We ran r2SCAN on La6Mg2Ag in C2/m and found that its Bader partial charge averaged over La sites is 0.24 e, its Bader partial charge averaged over Mg sites is 0.26 e and its Bader partial charge averaged over Ag sites is -1.99 e.
We ran r2SCAN on ZrNbW6 in #123 and found that its Bader partial charge averaged over Zr sites is 1.23 e, its Bader partial charge averaged over Nb sites is 0.78 e and its Bader partial charge averaged over W sites is -0.33 e.